First-principles data

α-cristobalite SiO2(101) with 4.9 single silanols per nm², C atom (in C7H9O3Ru; bonded to H, 2 C and Ru; one of 2 alike) of the adsorbed product of the step O-Ru(EtCp)* + O3 → O-Ru(EtCpO3)* (earlier: Ru(EtCp)(dmpd) binds at O-H and loses dmpd as Hdmpd; dmpd = 2,4-dimethylpentadienyl), coverage 0.61 per nm²
functional: PBEsol ΔSCF on r2SCAN+rVV10 geometries
remark: not checked against measurements; the product may have lower forms
core-level C 1s binding-energy shift (relative to C bonded to H, 2 C and Ru in gaseous Ru(EtCp)(dmpd), C-C 1.43 Å, C-Ru 2.22 Å): 0.30 eV

Si0.5Ge0.5(100)-(2×1) with one Cl per dimer atom, etch step Cl(g) → Cl (on its neighbour Si), with the surface's Ge-Si parted (the first reaction of Cl• near the Ge-Si dimer bond of (*Si)2(*SiCl)GeCl), near the site: one Si atom starts bonded to Cl at 2.04, Ge at 2.38, Ge at 2.39, Ge at 2.46 Å, 1.22 nm² cell
functional: rev-vdW-DF2//r2SCAN+rVV10
remark: not checked against measurements; a structure isn't fully relaxed; its electronic state is in doubt; one random arrangement of the alloy; without the halogen atom's spin-orbit coupling
product energy with respect to the separated reactants: -1.86 eV

cubic Sc2O3 (Ia-3), N on O's site next to Zr on Sc's site, charge -2, on the Sc site with 6 O at 2.08 to 2.16 Å
functional: DFT-r2SCAN
q_Bader(O) for one atom 3.8 Å from the defect center: -1.38 e
q_Bader(Sc) for one atom 4.0 Å from the defect center: 2.06 e
q_Bader(O) for one atom 4.1 Å from the defect center: -1.39 e
q_Bader(Sc) for one atom 4.4 Å from the defect center: 1.96 e

the product complex of the gas-phase silylation Sc(acac)3 + SiH4 → Sc(SiH3)(acac)2 + Hacac, singlet; Hacac: acetylacetone (enol), acac: acetylacetonate
functional: ωB97X-D3(BJ)
d(Sc–O) for the bond broken by the reaction: 2.19 Å
MBO of the Sc–O bond that breaks in the reaction: 0.26
d(H–Si) for the bond broken by the reaction: 3.57 Å
MBO of the H–Si bond that breaks in the reaction: 0.00
r_Sc–Si (bond formed during the reaction): 2.76 Å
Mayer bond order of the Sc–Si bond formed in the reaction: 0.79

Ti(NMe2)4 adsorbed on hydroxylated bixbyite In2O3(111), with 3.4 bridging OH per nm², intact molecule, surface coverage 0.56 nm^-2
functional: rev-vdW-DF2//r2SCAN+rVV10
remark: not checked against measurements; a bond of the surface opens
adsorbate binding energy Eb (more negative = stronger binding): -1.16 eV

F-43m GaP host with sulfur incorporated at 3.12% of the phosphorus lattice positions (7.7×10²⁰ cm⁻³), neutral dopants in a periodic supercell, undoped r2SCAN lattice parameters, without SOC
functional: TASK on r2SCAN geometries
remark: the same calculation in HSE06 missed its lab check; the sampled k-points may miss some valleys
m*_opt (undoped host + jellium, same electron concentration): 0.402 m_0
unscreened ωp of the jellium-compensated pristine host at equal electron concentration: 1.63 eV

clean iridium (111) surface, ordered monolayer of the phosphonic acid C11H25O3P (R-PO(OH)2 → RPO3H* + ½ H2, R = undecyl), 3.93 molecules/nm², 1 per cell
functional: rev-vdW-DF2
remark: this kind of calculation missed its lab check
molecular layer thickness, taken as the vertical distance from the uncoated surface's top atom to the layer's top atom, H not counted: 13.1 Å

single Ni impurity atom in a bond-switched amorphous SiO2 network at ordinary density, charge state +1, EF at midgap, averaged over the lowest-energy site of each cell
functional: DFT-r2SCAN
remark: not checked against measurements; the glass is a bond-switching model
E_sol (ref. bulk Ni): 2.41 eV
insertion energy relative to an isolated Ni atom: -2.18 eV

the aqueous cleavage of the Si-O bond of SiF3-OHf(OH)3 (a cluster model of a silicate of Hf) by F⁻, 3 further explicit waters, etchant at 1 mol/L, an alternative to the lowest path found, associative path
functional: ωB97M-V/C-PCM//B3LYP-D4
remark: this method missed its lab check; the metal has fewer neighbors than in many solids, so may react far more easily than its film; the metal may hold too few waters; forms with a further bridge, which can be much lower, were left out
Gibbs free energy barrier at 25 °C (largest rise from the reactants or any preceding minimum): 44.2 kJ mol⁻¹

cubic AlMo3 (Pm-3n, cubic), vacancy-mediated chromium diffusion, at a Mo lattice site with a paired Mo vacancy, rich limits bounded by the pure elements or by spontaneously forming vacancies, no competing compounds included
functional: DFT-r2SCAN
remark: this method missed its lab check; an upper bound; diffusion in real samples may be far faster
Ea for diffusion, equilibrium cv, Mo-rich: 6.51 eV
Ea for diffusion, equilibrium cv, Al-rich: 6.17 eV

Si3Ge (P-4m2) with Tl on 6.25% of the Ge sites (7.5×10²⁰ cm⁻³), ordered alloy, periodic array of neutral dopants, at the undoped r2SCAN lattice, no spin-orbit coupling
functional: LAK on r2SCAN geometries
remark: the same calculation in HSE06 missed its lab check
theoretical Δ(EC − EV) on doping for the host-like band edges: -0.179 eV

O vacancy near the SiO2/4H-SiC interface on the polar basal-plane faces, 5.0 Å into a-SiO2 from interface 1, SiO2/4H-SiC(0001) (Si face)
functional: HISS
remark: one site in one model; one charge is only metastable; the same calculation in HSE06 missed its lab check
Fermi level above the 4H-SiC VBM at which charge states +1 and 0 have equal formation energy: -0.25 eV

the reaction Sc(Me-amd)Cp2* → Sc(Me-amd)(Cp)* + (Cp)* on Sc/Si-terminated ScSi(010) (axes c < a < b), Me-amd: N,N'-dimethylacetamidinate
functional: rev-vdW-DF2
remark: this method missed its lab check
transition-state energy referenced to the vapor-phase reactant: -2.52 eV

zinc-blende aluminum antimonide, antimony-site oxygen, charge state +1, off-center O, free-carrier scattering neglected, defect concentration 1×10²⁰ cm⁻³
functional: r2SCAN + T-matrix and Boltzmann transport
remark: this method missed its lab check on dopants that give free carriers; the defect's scattering is probably a little low
mean phonon-defect scattering rate τ⁻¹ at a frequency of 0.5 THz: 0.41 ns⁻¹
mean phonon-defect scattering rate τ⁻¹ at a frequency of 1 THz: 8.9 ns⁻¹
mean phonon-defect scattering rate τ⁻¹ at a frequency of 1.5 THz: 82 ns⁻¹
mean phonon-defect scattering rate τ⁻¹ at a frequency of 2 THz: 98 ns⁻¹
mean phonon-defect scattering rate τ⁻¹ at a frequency of 3 THz: 120 ns⁻¹

titanium-doped 2H-WSe2 (P63/mmc) at a doping level of 6.7×10²⁰ atoms/cm³ (4.17% W-site substitution), bulk layered compound, periodic impurities in the neutral charge state, lattice vectors from r2SCAN+rVV10 before doping, SOC off
functional: r2SCAN on r2SCAN+rVV10 geometries
remark: not checked against measurements
conduction valley energy at k = K + 0.25(H − K) relative to the CBM in the undoped host: 0.255 eV
doping-induced change in the energy of the conduction valley at 0.25 of the way along K→H relative to the CBM: 0.003 eV
Ev − Ev,K (undoped host): 0.225 eV
change on doping of the energy by which the K valence valley sits below EV: -0.047 eV

F-43m CdTe host with aluminum incorporated at 6.25% of the cadmium lattice positions (9.0×10²⁰ cm⁻³), periodically repeated neutral dopants, r2SCAN+rVV10 lattice constants of the pristine host, site symmetry -43m
functional: DFT-r2SCAN
remark: not checked against measurements
average bond length around Al: 2.665 Å
magnitude of the Al off-centring from the lattice site: 0.00 Å
average nearest-neighbor distance of the replaced atom in the undoped crystal: 2.822 Å

Mo (molybdenum) (Im-3m, cubic), ordered Zn-for-Mo substitution (1 per 16 Mo sites), uncharged Mo15Zn ordered cell, symmetry Pm-3m, pulled along [100] under uniaxial stress
functional: DFT-PBEsol
remark: not checked against measurements; earlier instabilities weren't tested
theoretical tensile strength, taken at the first true-stress peak: 24.3 GPa
engineering tensile strain at peak stress: 12.5 %
Δσ_ideal/σ_ideal(pure host): -19.2 %

gas-phase reaction Ta(OH)2I3 + H2O → Ta(OH)3I2 + HI
functional: transition-state theory with Eckart tunneling on CCSD(T)//ωB97X-D3(BJ)
remark: the same calculation in ωB97M-V missed its lab check on rates; overstated, as the saddle lies below the reactants; its basis overbinds saddles with such heavy atoms, so the barrier is probably too low
log10 k_HPL at 100 °C (k in cm³/molecule/s): -13.8
log10 k_HPL at 200 °C (k in cm³/molecule/s): -13.9
log10 k_HPL at 300 °C (k in cm³/molecule/s): -13.9
log10 k_HPL at 400 °C (k in cm³/molecule/s): -13.9

a-In-Ga-O (cation ratio In:Ga = 3:1), In atom (bonded to 5 O and 1 H; to 6 O without the defect; 2.34 Å from the defect) at an O vacancy holding one H (charge -1; as H on metal; the missing O was bonded to 4 In; nearest metals In at 2.0 Å, In at 2.3 Å, In at 2.3 Å, In at 2.3 Å and In at 3.6 Å)
functional: LAK on r2SCAN geometries
remark: such values missed their lab check, which had only other elements; a learned potential made the glass; it may ionize in a larger cell; metals trap two of the electrons, and in HSE06 such forms are almost never as stable as charge +1
nuclear quadrupole interaction constant C_Q(¹¹⁵In): 197 MHz

hydroxylated α-Al2O3(0001) with 15.3 bridging OH per nm², reaction O-H* + Ge(NMe2)4 → O-Ge(NMe2)3* + HNMe2 (first ligand exchange), slab area 1.37 nm² per cell
functional: RPBE//r2SCAN+rVV10
remark: r2SCAN+rVV10 missed its lab check on barriers
Ea (largest rise from a local minimum to a saddle point): 2.71 eV
transition-state energy relative to the separated reactants: 3.28 eV
reverse-direction barrier height, max rise from a minimum to a saddle: 2.14 eV
effective activation barrier E_eff (maximum height of any state above any preceding state, desorption included): 3.28 eV

beta-silicon nitride (P63/m, hexagonal), defect pair of silicon-site aluminum and silicon-site titanium, in the q = -1 charge state
functional: DFT-r2SCAN
remark: such values missed their lab check
Si 2p binding energy shift relative to defect-free bulk in the initial-state approximation (single atom 4.2 Å from the defect centre): -0.41 eV
N 1s binding energy shift relative to defect-free bulk in the initial-state approximation (single atom 4.4 Å from the defect centre): -0.11 eV

cubic Zn4SeS3 (P-43m, cubic), selenium-site tin, ordered alloy, chemical potentials referenced to the elemental phases
functional: DFT-HSE06
remark: not checked against measurements
E_f(q = -2, EF = E_VBM): 9.63 eV

a-Ga-Zn-O (cation ratio Ga:Zn = 2:1), O atom (bonded to 3 Ga; 3.01 Å from the defect) at an O vacancy (charge 0; the missing O was bonded to 2 Ga and 1 Zn; nearest metals Ga at 1.5 Å, Ga at 1.5 Å, Zn at 2.3 Å, Ga at 2.9 Å and Ga at 3.3 Å)
functional: LAK on r2SCAN geometries
remark: such values missed their lab check; a learned potential made the glass
nuclear quadrupole coupling constant C_Q of ¹⁷O: 5.38 MHz

a-Ga-Zn-O (cation ratio Ga:Zn = 5:1), Ga atom (bonded to 5 O; to 4 O without the defect; 2.49 Å from the defect) at interstitial H (charge -1; as a hydroxyl; nearest metals Ga at 2.4 Å, Ga at 2.5 Å, Zn at 2.8 Å, Ga at 2.9 Å and Ga at 3.0 Å)
functional: DFT-r2SCAN
remark: such values missed their lab check; a learned potential made the glass; metals trap two of the electrons; includes a lasting rearrangement of the glass
⁷¹Ga C_Q: 10.9 MHz
EFG asymmetry parameter η: 0.34